Simulation summary

Mg3Zn2STe4 in Cm
functional: HSE06
computed band gap: 2.6 eV

CdMn2TiO6 in R3
functional: N12-SX
computed band gap: 2.1 eV